Formula, Case, Method, Shortest distance from the molecule's B to the surface's Mo [Å], Shortest distance from the molecule's H to the surface's Mo [Å], Shortest distance from the molecule's O to the surface's Mo [Å], Elongation of the molecule's most stretched B-H bond on adsorption [%], Net Bader charge of the adsorbed molecule [e]
bare Mo(110) slab, "pinacolborane adsorbed, surface cell area 1.12 nm²", r2SCAN+rVV10, 2.29, 1.82, 2.27, 16, -0.71